DFT results

According to r2SCAN, Si incorporated on the Hf sublattice neighboring F incorporated on the O sublattice (SiHf–FO) in hafnium oxide (HfO2) in Pca2_1 (charge +1, at a 3-fold site of O, C1 symmetry, atom: the defect's F, with 2 Hf as neighbours) has an on-site force constant (stiffest axis, with all other atoms held) of 15.0 eV/Å², an on-site force constant (middle axis, with all other atoms held) of 6.71 eV/Å² and an on-site force constant (softest axis, with all other atoms held) of 3.64 eV/Å².

At the HSE06 level, the polar Pca2₁ phase of ZrO2 with 6.25 cat.% Y and Cl on 3.12% of anion sites (stress-free, one quasi-random Zr30Y2O62Cl2 cell) shows a mean static permittivity (at fixed strain) of 26.0, a static permittivity along the long axis a (at fixed strain) of 22.0, a static permittivity along b (at fixed strain) of 27.6 and a static permittivity along the polar axis c (at fixed strain) of 28.5.

According to B2GP-PLYP-D3(BJ)//ωB97X-D3(BJ), the gas-phase dissociative electron attachment e⁻ + NbF5(NCMe) → NbF5⁻ + MeCN (NCMe: acetonitrile) (remark: not checked against measurements) has a thermochemical threshold energy at 0 K of -0.95 eV.

At the HSE06//r²SCAN+rVV10 level, originally adsorbate-free β-Si3N4(10-10) following uptake of 1.5 H atoms nm⁻² (1.32 nm² cell) shows a shift of the vacuum level from the unmodified surface (against the potential deep in the slab) of -0.34 eV.

At the LAK on r²SCAN geometries level, an O atom (bonded to 4 Zn; 3.86 Å from the defect) at interstitial H (charge -1; as a hydroxyl; nearest metals Zn at 2.5 Å, Zn at 2.5 Å, Zn at 2.8 Å, Zn at 2.9 Å and Ga at 3.0 Å) in amorphous Ga-Zn mixed oxide with a molar Ga-to-Zn ratio of 1:5 (remark: such values missed their lab check; a learned potential made the glass; metals trap two of the electrons, and in HSE06 such forms are almost never as stable as charge +1; includes a lasting rearrangement of the glass) shows a quadrupole coupling C_Q of ¹⁷O of 2.96 MHz.

According to r²SCAN with semicore states, a Zn atom (bonded to 5 O at 1.98 to 2.13 Å) in amorphous multicomponent oxide with In, Ga and Zn cations in a mole ratio of 3:1:1 (defect-free, quenched sample 8) (remark: such values missed their lab check; a learned potential made the glass) has a quadrupole coupling C_Q of ⁶⁷Zn of 6.8 MHz.

At the r²SCAN with semicore states level, a Ga atom (bonded to 4 O at 1.85 to 1.89 Å) in amorphous In-Ga mixed oxide with a molar In-to-Ga ratio of 3:1 (defect-free, quenched sample 7) (remark: such values missed their lab check; a learned potential made the glass) shows a quadrupole coupling C_Q of ⁷¹Ga of -10.7 MHz.

At the ωB97M-V/SMD//B3LYP-D4 level, Si-H bond oxidation by aqueous ClO⁻ (SiGe cluster model Si(GeH3)3-H) (3 further explicit waters, etchant at 1 mol/L, an alternative to the lowest path found, one-step oxidation) (remark: this method missed its lab check; only the oxidant's O transfer was searched, and its Cl transfer may be much faster) shows a Gibbs energy barrier at 25 °C (largest rise from the reactants or any minimum reached first) of 102.9 kJ/mol.

According to B3LYP-D4/C-PCM, the third transition state in the aqueous cleavage of the Si-Ge bond of Si(OH)3-GeH3 (a cluster model of SiGe) by acid hydrolysis with H3O⁺ (3 further explicit waters, etchant at 1 mol/L, associative path; at this point: 3 H transfers) has a Si-Ge distance (bond to the leaving group) of 4.551 Å and a magnitude of the imaginary frequency of 1053 cm-1.

At the HISS level, Ru incorporated on the In sublattice (RuIn) in indium phosphide (InP) (net spin 0 μB at charge +1 and 1 μB at charge 0) (remark: such values missed their lab check) shows a relaxation energy (charge +1, from the geometry of charge 0) of 0.24 eV, a Huang Rhys factor (charge +1, from the geometry of charge 0) of 13, an effective phonon energy (charge +1, along the +1/0 configuration coordinate) of 17 meV, a relaxation energy (charge 0, from the geometry of charge +1) of 0.24 eV, a Huang Rhys factor (charge 0, from the geometry of charge +1) of 13 and an effective phonon energy (charge 0, along the +1/0 configuration coordinate) of 17 meV.

At the RPBE//rev-vdW-DF2 level, the reaction Rh(MeCp)(chd)* + H* → Rh(chd)* + MeCpH* on Rh(111) precovered with 10.2 H per nm² (1.57 nm² cell, MeCpH: 1-methylcyclopentadiene, chd: 1,3-cyclohexadiene) (remark: the path may rise further; the barrier may be too low, as DFT didn't follow the whole path; only an estimate, as no saddle converged) shows an activation barrier from the separately adsorbed reactants of 0.66 eV.

According to r2SCAN, interstitial Ge in amorphous TiO2 (charge +4, mean over cells) (remark: not checked against measurements; a learned potential made the glass; a lower path may be missing) has a barrier to migrate 10 Å from its lowest site of 2.88 eV.

According to B2GP-PLYP-D3(BJ)//ωB97X-D3(BJ), the gas-phase dissociative ionization e⁻ + NbF5(OMe2) → NbF5⁺ + Me2O + 2 e⁻ (remark: not checked against measurements) has a thermochemical threshold energy at 0 K of 14.29 eV.

According to HSE06 (partly with r²SCAN force constants) + T-matrix, In incorporated on the C sublattice (InC) in 3C-SiC (charge +1, 2 unpaired electrons) (remark: not checked against measurements; the defect's scattering is probably a little low; a charged defect's resonance can depend on the cell's size; leaves out scattering by the defect's spin or reorientation; rough, as its electronic state depends on the k-points) has a lowest resonant phonon-scattering frequency (sharp or broad, from the scattering phase shifts) of 2.8 THz.

At the r2SCAN level, an O atom (bonded to 1 In, 1 Ga and 1 Zn; 3.72 Å from the defect) at interstitial H (charge -1; as a hydroxyl; nearest metals In at 2.5 Å, In at 2.5 Å, Zn at 2.9 Å, In at 2.9 Å and Zn at 3.0 Å) in amorphous In-Ga-Zn oxide (In:Ga:Zn = 2:1:3) (remark: not checked against measurements; a learned potential made the glass; metals trap two of the electrons, and in HSE06 such forms are almost never as stable as charge +1; includes a lasting rearrangement of the glass; without the cell's charged background, about 0.2 eV higher per unit of positive charge; with the core hole its sign may differ) shows an initial-state O 1s binding-energy shift (relative to its element's mean in the defect-free film) of -0.20 eV and an initial-state O 1s binding-energy shift (relative to the same atom without the defect) of -0.21 eV.

At the HSE06 level, In on Zr's site in ZrO2 in P42/nmc (remark: this charge state isn't settled) shows a displacement of the In atom from the lattice site (charge +1) of 0.13 Å.